Calculated properties

According to r2SCAN, tetragonal intermetallic LaY2Au3 (P4/mmm, No. 123) has a bulk resistivity times mean free path along the axis where the product is largest of 20.8 ×10⁻¹⁶ Ω m². According to r2SCAN, orthorhombic intermetallic Au8Ga (Immm, No. 71) has a bulk resistivity times mean free path along the axis where the product is largest of 11.9 ×10⁻¹⁶ Ω m². At the r2SCAN level, Pd4CuSn (C2/m) shows a bulk resistivity times mean free path along the axis where the product is largest of 12.7 ×10⁻¹⁶ Ω m². At the r2SCAN level, SmPdSn (Pnma) shows a bulk resistivity times mean free path along the axis where the product is largest of 26.4 ×10⁻¹⁶ Ω m². At the r2SCAN level, trigonal intermetallic Y2MgZn6 (P-3m1, No. 164) shows a bulk resistivity times mean free path along the axis where the product is largest of 11.2 ×10⁻¹⁶ Ω m². According to r2SCAN, Th3Ga2 (P4/mbm) has a bulk resistivity times mean free path along the axis where the product is largest of 18.9 ×10⁻¹⁶ Ω m² and a charge-current spin polarization Pj of 10 %. At the r2SCAN level, Sc4CoSe (Pnma) shows a bulk resistivity times mean free path along the axis where the product is largest of 98.3 ×10⁻¹⁶ Ω m². At the r2SCAN level, monoclinic ordered BaAu3Ga0.5Al0.5 (C2/m, No. 12) shows a bulk resistivity times mean free path along the axis where the product is largest of 25.2 ×10⁻¹⁶ Ω m². According to r²SCAN+rVV10, tetragonal Ba8As5O (I-4, No. 82) has a bulk resistivity times mean free path along the axis where the product is largest of 88.2 ×10⁻¹⁶ Ω m². At the r2SCAN level, Pt5Zn2Ge (Pbam) shows a bulk resistivity times mean free path along the axis where the product is largest of 40.4 ×10⁻¹⁶ Ω m². According to r2SCAN, Sr5Ca6 (Immm) has a bulk resistivity times mean free path along the axis where the product is largest of 59.9 ×10⁻¹⁶ Ω m² and a charge-current spin polarization Pj of 17 %. According to r2SCAN, ScHf4In5 (P4/mmm) has a bulk resistivity times mean free path along the axis where the product is largest of 24.3 ×10⁻¹⁶ Ω m² and a charge-current spin polarization Pj of 4 %. According to r2SCAN, monoclinic intermetallic Ca5Ag2 (C2/c, No. 15) has a bulk resistivity times mean free path along the axis where the product is largest of 22.2 ×10⁻¹⁶ Ω m². At the r2SCAN level, BaNi2Al9 (P6/mmm) shows a bulk resistivity times mean free path along the axis where the product is largest of 21.6 ×10⁻¹⁶ Ω m². At the r2SCAN level, Pt5Au (C2/m) shows a bulk resistivity times mean free path along the axis where the product is largest of 8.16 ×10⁻¹⁶ Ω m². According to r2SCAN, orthorhombic intermetallic Cu7Zn2Ga2 (Imm2, No. 44) has a bulk resistivity times mean free path along the axis where the product is largest of 14.1 ×10⁻¹⁶ Ω m². At the r2SCAN level, orthorhombic titanium iridium germanide TiIrGe (Ima2, No. 46) shows a bulk resistivity times mean free path along the axis where the product is largest of 49.7 ×10⁻¹⁶ Ω m² and a charge-current spin polarization Pj of -15 %. According to r2SCAN, D022 Al3V has a bulk resistivity times mean free path along the axis where the product is largest of 108 ×10⁻¹⁶ Ω m². According to r2SCAN, monoclinic vanadium iron arsenide VFe3As4 (Pm, No. 6) has a bulk resistivity times mean free path along the axis where the product is largest of 144 ×10⁻¹⁶ Ω m² and a charge-current spin polarization Pj of -5 %. At the r²SCAN+rVV10 level, orthorhombic strontium rhodium antimonide Sr3RhSb2 (Pnma, No. 62) shows a bulk resistivity times mean free path along the axis where the product is largest of 524 ×10⁻¹⁶ Ω m². At the r2SCAN level, monoclinic barium palladium indium germanide Ba2Pd6InGe (C2/m, No. 12) shows a bulk resistivity times mean free path along the axis where the product is largest of 34.4 ×10⁻¹⁶ Ω m². According to r²SCAN+rVV10, tetragonal rubidium manganese telluride RbMnTe2 (I-4m2, No. 119) has a bulk resistivity times mean free path along the axis where the product is largest of 83.9 ×10⁻¹⁶ Ω m² and a charge-current spin polarization Pj of 100 %. At the r²SCAN+U+rVV10 level, Ag3MnCl7 (Cm) shows a bulk resistivity times mean free path along the axis where the product is largest of 174 ×10⁻¹⁶ Ω m² and a charge-current spin polarization Pj of 93 %. According to r2SCAN, tetragonal magnesium palladium selenide MgPd5Se (P4/mmm, No. 123) has a bulk resistivity times mean free path along the axis where the product is largest of 23.9 ×10⁻¹⁶ Ω m².